Relaxed structures from a DFT study of Si on Zr's site next to Sr on Zr's site in ZrO2 (P21/c)

They can include metastable forms, forms that only their symmetry keeps from distorting, and reference structures, such as a clean host or a free molecule. Many lattices were held, and may come from another functional. Learned potentials proposed many of the starting structures, and made any amorphous part.

A supercell with the defect (96 O, 1 Si, 1 Sr and 46 Zr atoms, charge -1, net moment 1 μB), relaxed in HSE06:
144
Lattice="-4.2917 -10.4497 -5.2508 4.2917 -10.4497 5.2508 -11.1685 5.2249 5.2802" pbc="T T T"
Zr -3.367 -10.252 -3.721
O -5.002 -9.156 -2.857
O -4.661 -6.389 -2.641
O -4.492 -11.785 -2.496
O -2.529 -9.736 -1.924
O -7.759 -9.531 -1.853
O -2.546 -14.7 -1.842
O -2.63 -4.43 -1.736
Zr -6.01 -10.598 -1.515
Zr -6.109 -5.434 -1.507
Sr -3.581 -7.858 -1.19
Zr -3.804 -13.262 -1.078
Zr -8.961 -8.065 -1.102
O -2.103 -17.355 -0.774
O -2.079 -12.196 -0.772
O -7.243 -12.132 -0.774
O -12.408 -6.962 -0.807
O -7.28 -6.929 -0.769
O -0.249 -19.623 -0.189
O -5.373 -14.395 -0.091
O -0.208 -14.447 -0.103
O -10.526 -9.195 -0.132
O -1.412 -7.004 -0.126
O -10.539 -3.955 -0.124
O -5.392 -3.894 -0.121
O -0.247 -3.95 -0.071
O -5.451 -9.233 -0.019
O -4.895 -11.734 0.137
O -10.078 -6.499 0.125
O -5.013 -6.369 0.187
O -3.034 -13.975 0.805
O -8.213 -8.737 0.799
O -13.351 -3.547 0.782
O -8.192 -3.527 0.784
O -3.039 -3.548 0.796
O -3.026 -8.705 0.986
Zr -1.362 -18.063 1.107
Zr -6.487 -12.824 1.103
Zr -1.343 -12.815 1.116
Zr -11.613 -7.652 1.104
Zr -6.46 -7.638 1.098
Zr -11.66 -2.416 1.132
Zr -6.484 -2.403 1.117
Zr -1.345 -2.375 1.127
Zr 0.885 -10.188 1.447
Si -1.814 -7.703 1.36
Zr -4.26 -15.442 1.547
Zr -9.38 -10.232 1.54
Zr -4.294 -10.219 1.544
Zr -9.37 -5.035 1.519
Zr -4.225 0.237 1.5
Zr 0.883 -15.487 1.561
Zr -4.265 -4.994 1.551
Zr 0.909 -4.968 1.608
O -2.561 -11.333 1.85
O -12.803 -6.2 1.778
O -7.689 -0.9 1.834
O -2.559 -0.91 1.835
O -2.666 -16.629 1.87
O -7.694 -11.366 1.883
O -7.679 -6.155 1.865
O -2.54 -6.352 1.997
O -12.975 -1.116 2.125
O -0.78 -8.673 2.265
O -5.831 -14.315 2.524
O -0.604 -14.234 2.521
O -10.946 -9.133 2.526
O -10.923 -3.908 2.461
O -5.789 -3.902 2.499
O -0.671 -3.828 2.542
O -5.801 1.328 2.482
O -5.837 -9.095 2.571
O -10.522 -1.36 2.719
O -5.393 -17.018 2.776
O -10.492 -11.8 2.765
O -5.359 -11.776 2.761
O -0.235 -11.664 2.761
O -10.456 -6.617 2.756
O -5.346 -6.571 2.792
O -5.362 -1.36 2.757
O -0.078 -6.325 2.912
O 1.564 -9.504 3.345
O -8.635 -14.756 3.416
O -3.489 -14.738 3.42
O -8.621 -9.552 3.44
O -8.576 -4.332 3.389
O -3.445 -4.323 3.401
O -8.646 0.881 3.436
O -3.529 -9.57 3.478
Zr -6.941 -15.896 3.744
Zr -12.05 -5.513 3.699
Zr -6.915 -5.473 3.746
Zr -6.919 -0.235 3.732
Zr -12.047 -10.671 3.754
Zr -6.927 -10.661 3.763
Zr -1.84 -10.687 3.761
Zr -1.74 -5.441 3.796
Zr -11.984 -0.191 3.785
Zr 0.465 -7.96 4.11
Zr -9.815 -2.906 4.134
Zr -9.849 -13.285 4.173
Zr -4.708 -13.279 4.166
Zr 0.471 -13.267 4.161
Zr -9.829 -8.084 4.2
Zr -4.686 -8.051 4.199
Zr -4.641 -2.825 4.157
Zr -9.828 2.397 4.206
O 2.162 -12.147 4.449
O -2.983 -12.155 4.486
O -8.122 -6.951 4.512
O -2.995 -6.917 4.534
O -8.083 -1.737 4.45
O -8.156 -12.109 4.557
O -1.095 -9.163 5.043
O -11.205 -4.152 5.021
O -6.206 -3.963 5.123
O -6.251 -9.185 5.194
O -10.568 -1.165 5.273
O -10.917 -11.747 5.391
O -5.795 -11.729 5.387
O -0.644 -11.718 5.387
O -10.906 -6.604 5.44
O -5.8 -6.503 5.418
O -0.671 -6.493 5.42
O -5.765 -1.271 5.387
O -10.965 3.944 5.394
O 1.216 -8.725 5.997
O -9.003 -3.532 6.026
O -3.889 -3.517 6.039
O -9.047 1.703 6.049
O -9.018 -8.807 6.106
O -3.919 -8.739 6.086
Zr -7.371 -7.612 6.394
Zr -2.218 -7.612 6.38
Zr -7.35 -2.378 6.355
Zr -5.101 -10.243 6.805
Zr -5.112 -4.99 6.785
O -8.584 -6.101 7.089
O -3.417 -6.119 7.109
O -8.533 -0.899 7.125
O -6.685 -3.885 7.748
O -6.702 -9.142 7.83
O -6.263 -6.573 8.034
Zr -7.833 -5.421 8.981
